cubic cadmium(II) telluride, F atom occupying a Te lattice site by DD-RSH-CAM => distance between F and its nearest neighbor Cd in the +1 charge state 2.20 Å, F dopant offset from the lattice site at q = +1 0.87 Å, distance between F and its nearest neighbor Cd in the -1 charge state 2.18 Å, F dopant offset from the lattice site at q = -1 1.24 Å